First-principles data

Within MACE-MPA-0 (machine-learned potential), SnCSi (P-3m1) is found to have a modulus of rigidity (Hill average) of 35.69 GPa, an E_VRH of 96.16 GPa, an elastic constant C11 of 165.6 GPa, an elastic constant C12 of 89.44 GPa, an elastic constant C13 of 60.62 GPa and an elastic constant C33 of 190.3 GPa.